Simulation summary

Crystal; Space group; Case; Theory; Result
Na2Ag3Cl5; C2/m; -2% biaxial strain in the (100) plane; SevenNet-l3i5 (machine-learned potential); "energy relative to the unstrained structure 2.370 meV/atom; mean in-plane stress σ∥ (positive = tensile) -0.854 GPa"
BiIn2SbTe6; -; isolated sheet, +2% uniaxial strain along a shortest lattice vector, other dimensions held; MACE-MPA-0 (machine-learned potential); "energy relative to the unstrained structure 2.035 meV/atom; uniaxial stress as force per unit width (positive for tension) 0.972 N/m"
HP3-S2Si; -; +1.5% biaxial strain in the (001) plane; GGA-PBEsol; "energy relative to the unstrained structure 0.388 meV/atom; mean in-plane stress σ∥ (positive = tensile) 0.332 GPa"
marshite (CuI); -; +2% biaxial strain in the (111) plane, other dimensions held; PET-MAD-S 1.6 (machine-learned potential); "energy relative to the unstrained structure 6.897 meV/atom; mean in-plane stress σ∥ (positive = tensile) 1.933 GPa"